Computed values

crystal & system & theory & remark & log10 of the site-normalised net rate (s⁻¹) at 150 °C, parallel reactions not considered & log10 of the site-normalised net rate (s⁻¹) at 250 °C, parallel reactions not considered & log10 of the site-normalised net rate (s⁻¹) at 350 °C, parallel reactions not considered \\
\hline
amorphous SiO2 with 4.1 OH per nm² & reaction O-H* + Ru(EtCp)2 → O-Ru(EtCp)* + EtCpH (Ru(EtCp)2 = bis(ethylcyclopentadienyl)ruthenium) at a full inhibitor layer of trimethoxy(phenyl)silane (bound by SiPh(OMe)3 + H* → SiC8H11O2* + CH4O; 2.1 per nm²), 1.45 nm² cell, gas at 10 Pa & transition-state theory on rev-vdW-DF2//r²SCAN+rVV10 & not checked against measurements; one patch of a glass that a learned potential made; the slab has a lower form; with estimated vibrations & -31.7 & -26.2 & -22.5 \\